Calculated properties

formula	case	method	SiHCl2 displacement along the outward normal at t = 18.39 fs [Å]	SiHCl2 displacement along the outward normal at t = 40.39 fs [Å]	SiHCl2 displacement along the outward normal at t = 64.59 fs [Å]	SiHCl2 displacement along the outward normal at t = 97.59 fs [Å]	SiHCl2 displacement along the outward normal at t = 156.99 fs [Å]
Si(110), with one H on each top Si atom, then modified (added HCl: 1.6 per nm²)	recoil ejection of SiHCl2 from the surface, kick along the outward normal to the group SiHCl2 as a whole, which has 1 Si-Si bond to the surface and whose Si lies 1.09 Å below the highest atom, 1.25 nm² cell at 0 K, one trajectory after a recoil of 4.212 eV	r2SCAN molecular dynamics	0.510	1.05	1.53	2.01	2.50